Calculated properties

DFT (r2SCAN) gives a neutral In-site vacancy (site 2 of 2) in In2BiSbTe4 [P2/m] (32-atom host supercell) an average outward displacement of the defect's nearest neighbors of -0.012 Å and a maximum host-atom displacement Δr_max of 0.101 Å.
PBEsol+D3(BJ) gives an Al atom occupying a Ga lattice site in Ag2GaBSe4 [I-4] (1/4 substitution) a calculated widest gap in the density of states around E_F of 0.866 eV and a calculated energy separation between the highest filled and lowest empty states of 0.866 eV.
DSH gives RbScTl2I6 [R3] a calculated widest gap in the density of states around E_F of 4.469 eV and a calculated energy separation between the highest filled and lowest empty states of 4.469 eV.
DFT (PBEsol) predicts that Sc2Ru3In [Cmmm] has an elastic Debye temperature θ_D of 370.5 K.
DFT (r2SCAN) predicts that an As atom occupying an O lattice site in zircon-type YVO4 (1/24 substitution) has a total spin magnetic moment of the cell of 1.003 Bohr magnetons and a maximum local spin moment of 0.362 Bohr magnetons.
HSE03 predicts that Ag2PbBr4(110) [C2/m] (film thickness 4.2 Å) has an ionization potential (IP) of 6.85 eV.
mBEEF gives an O atom occupying a F lattice site (site 1 of 2) in Ba2CdSe2F2 [P-4m2] (1/8 substitution) a calculated widest gap in the density of states around E_F of 2.665 eV and a calculated energy separation between the highest filled and lowest empty states of 0.000 eV.
hybrid DFT (HSE06) gives the (11-20) surface of Ca2LaZn2Ga2 [R-3m] (4.4 Å film) a near-Fermi-level density of states (DOS, window half-width ≈ 0.2 eV) of 0.551 states/eV per atom.
GFN1-xTB (tight binding) predicts that ordered Ge0.75Si0.25C [Pm] (remark: doubtful: it relaxed to a cell whose proportions differ from the given one's by over 8%) has a near-Fermi-level density of states (DOS, window half-width ≈ 0.4 eV) of 0.243 states/eV per atom.
r2SCAN+SOC predicts that SrCuGaN [P4/nmm] has a near-Fermi-level density of states (DOS, window half-width ≈ 0.4 eV) of 0.279 states/eV per atom.
hybrid DFT (HSE06) gives MgAu14Al [P4/mmm] a near-Fermi-level density of states (DOS, window half-width ≈ 0.4 eV) of 0.271 states/eV per atom.
hybrid DFT (HSE06) gives Sn substituting for Bi in Ba5Bi2O2 [C2/m] (1 in 8) a calculated widest gap in the density of states around E_F of 0.762 eV, a calculated energy separation between the highest filled and lowest empty states of 0.762 eV, a total spin magnetic moment of the cell of 1 Bohr magnetons and a maximum local spin moment of 0.363 Bohr magnetons.
DFT (r2SCAN) gives the (110) surface of Ti2CO [I41/amd] (7.5 Å film) a near-Fermi-level density of states (DOS, window half-width ≈ 0.2 eV) of 0.448 states/eV per atom.
hybrid DFT (HSE06) predicts that NdNiSb2 [P4/nmm] has a calculated VBM–CBM gap of 0.00 eV.
r2SCAN+SOC predicts that La3ZnAl3Si2(10-10) [P-62m] (film thickness 6.2 Å) has an electron work function of 2.46 eV.
DFT (PBEsol) predicts that SrPdIn(10-10) [P-62m] (film thickness 6.5 Å) has a calculated VBM–CBM gap of 0.00 eV.
MS0 gives a neutral Sr vacancy (20-fold site) in Sr3Ag2Ga7 [C2/m] (36-atom cell, from the pure elements) (remark: doubtful: it includes the strain energy of another functional's geometry) a defect formation enthalpy ΔH_f of 2.29 eV.
hybrid DFT (HSE06) gives a neutral Cl-site vacancy in CsCaSbCl6 [P312] (27-atom host supercell) an average outward displacement of the defect's nearest neighbors of 0.117 Å and a maximum host-atom displacement Δr_max of 0.748 Å.
mBEEF predicts that the (11-20) surface of Ba2NiP [R3m] (8.2 Å film) has an electron work function of 2.30 eV.
DFT (r2SCAN) predicts that a Cd atom occupying a Pt lattice site in CuAu-type NiPt (6.25% Cd doping) (remark: doubtful) has a spin polarisation of the electronic states near the Fermi level of -60.33 %, a total spin magnetic moment of the cell of 18.96 Bohr magnetons and a maximum local spin moment of 0.888 Bohr magnetons.
HISS+SOC predicts that LiLuS2(001) [I4_1/amd] (film thickness 8.1 Å) has a calculated VBM–CBM gap of 3.23 eV.
hybrid DFT (HSE06) gives a (001) slab of Sr2SbBr (approximately 10 Å thick, {100} in cubic notation) a calculated direct band gap of 1.625 eV.
DFT (PBEsol) predicts that CdZn4S3Se2 [I-4m2] has an atomic volume of 21.5 Å3/atom.
DFT (LDA) gives a 2D sheet of MnSnSe4 [P2/m] (N = 3 layers) an electron work function of 5.85 eV.
hybrid DFT (HSE06) predicts that a Si atom occupying a Sb lattice site in CsKAgSb [P2_1/m] (1/8 substitution) has a ΔE_sub of 2.39 eV.
PBEsol+DMFT gives a (001) film of Mn4GeS8 (about 14 Å thick (on the ordered crystal's own axes), with Te for the outermost S) a maximum dynamically screened moment of a d shell in the paramagnetic state of 1.843 Bohr magnetons, an instantaneous d-shell moment (maximum over sites) of 2.547 Bohr magnetons and a quasiparticle mass enhancement of 2.715.
DFT (PBEsol) gives an Ag atom occupying a Ni lattice site (site 1 of 2) in Pd5Ni3 [P4/mmm] (16.7% Ag doping) a lattice constant a of 2.703 Å, a c of 14.77 Å, an avg. dopant–NN distance (12 neighbors) of 2.706 Å and a ΔV_atom/V_atom of 2.799 %.
MACE-MPA-0 (machine-learned potential) gives Co2PtNi8 [C2/m] an atomic volume of 11.4 Å3/atom.
HISS+SOC predicts that a sheet of BiSbSe2Te [P21/m] (2 layers) has an ionization potential (IP) of 5.91 eV.
DFT (LDA) gives a neutral Ta interstitial in TaZrS4 [P2/m] (24-atom cell, from the pure elements) (remark: doubtful: it includes the strain energy of another functional's geometry) a defect formation enthalpy ΔH_f of -0.81 eV.
hybrid DFT (HSE06) predicts that Nb5IrRh4(110) [P4/mmm] (film thickness 6.0 Å) has a near-Fermi-level density of states (DOS, window half-width ≈ 0.2 eV) of 0.705 states/eV per atom.
hybrid DFT (HSE06) predicts that Ta5WMo6(001) [Immm] (film thickness 20.3 Å) has a calculated VBM–CBM gap of 0.00 eV.